Simulation summary

Q: What does ωB97X-D3(BJ) give for the metathesis reaction IrHF5 + AlH3 → IrH2F4 + AlH2F in the gas phase (remark: a species has a lower, rearranged form)?
A: The newly formed Ir–H bond distance in product 1 is 1.54 Å, the Mayer bond index for the Ir-H bond formed in the first product is 0.81 and the Hirshfeld atomic charge of iridium in product 1 is 0.66 e.

Q: What does HSE06 on r²SCAN geometries give for an O atom (bonded to 2 In and 2 Ga; 3.75 Å from the defect) at an O vacancy (charge +2; the missing O was bonded to 1 In and 3 Ga; nearest metals In at 2.0 Å, Ga at 2.3 Å, Ga at 2.3 Å, Ga at 2.6 Å and Ga at 3.4 Å) in amorphous In-Ga-Zn oxide (In:Ga:Zn = 1:2:1) (remark: such values missed their lab check; a learned potential made the glass; includes a lasting rearrangement of the glass)?
A: The NQCC C_Q for ¹⁷O is 2.42 MHz.

Q: What does optB88-vdW//rev-vdW-DF2 give for the reaction Ni(CH2CHCH2)(Cp)* → Ni(Cp)* + CH2CHCH2* on Ni/Si-terminated NiSi(111) precovered with 1.7 CH2CHCH2 per nm² (1.16 nm² cell) (remark: the same calculation in rev-vdW-DF2 missed its lab check on clean surfaces' barriers; only an estimate, as no saddle converged; it binds differently on the clean surface)?
A: The transition-state energy relative to that on the clean surface, both referenced to the gas phase is -0.05 eV.

Q: What does ωB97M-V/C-PCM//B3LYP-D4 give for the aqueous cleavage of the Ga-O bond of Ga(OH)2(H2O)-OIn(OH)2(H2O) (a cluster model of an oxide of In, Ga, Zn or Sn, such as IGZO or ITO) by oxalic acid (3 added explicit waters, c(etchant) = 1 mol/L, via initial addition of the new group to the metal) (remark: this method missed its lab check; the change with temperature is unreliable; the metal has fewer neighbors than in many solids, so may react far more easily than its film; the metal may hold too few waters; ωB97M-V's barriers on metals are below measured ones; forms with a further bridge, which can be much lower, were left out)?
A: The log10 of the reaction rate per bond in 1/s from the Eyring equation at 80 °C with 1 M etchant is 5.5.

Task: estimate the DD-PBE0 result for a singly H-occupied O vacancy in amorphous In2O3 (150-atom supercells) (remark: a learned potential made the glass; not checked against measurements; in r2SCAN it would probably ionise first at most sites).
Answer: standard deviation of the minimum single-jump activation energy across sites (H hopping among metals, charge +1) 0.54 eV

Q: What does PBEsol ΔSCF on r²SCAN+rVV10 geometries give for an Al atom (bonded to 3 Cl, and to 3 O of the surface) of intact adsorbed AlCl3 on AlN(0001), with OH on three in four of the top Al atoms and H2O on the rest (coverage 1.00 per nm²) (remark: its lab check passed, but had no case like this; the slab has an unscreened polarization field; the surface is metastable, as it has a lower form; the slab's own field lowers the top's lines by roughly 0.55 eV against the substrate's; a bond of the surface opens)?
A: The Al 2p3/2 binding energy shift relative to the substrate peak is 0.69 eV.

Q: What does rev-vdW-DF2 give for the band of the Si-O stretch of OH bonded to Hf and Si (one mode per cell) at the reacting site before the step O-H* + O-HfCl3* → (O)2HfCl2* + HCl (earlier: HfCl4 binds at O-H and loses Cl as HCl) on silicon (100)-(2×1) surface with one OH group and one hydrogen atom per dimer and the groups lined up on one side of the row (1.2 nm² surface cell)?
A: The ⟨d⟩ of the stretching bonds is 1.739 Å.

Task: estimate the ωB97M-V/C-PCM//B3LYP-D4 result for bond-breaking attack by aqueous H2O2, whose O–O bond stays intact, on the Hf–O bond of the Hf-silicate model cluster Hf(OSiH3)2(OH)–OSiH3 (3 added explicit waters, c(etchant) = 1 mol/L, via initial addition of the new group to the metal) (remark: this method missed its lab check; the change with temperature is unreliable; the metal has fewer neighbors than in many solids, so may react far more easily than its film; the metal may hold too few waters; ωB97M-V's barriers on metals are below measured ones; forms with a further bridge, which can be much lower, were left out).
Answer: log10 of the reaction rate per bond in 1/s from the Eyring equation at 80 °C with 1 M etchant 2.6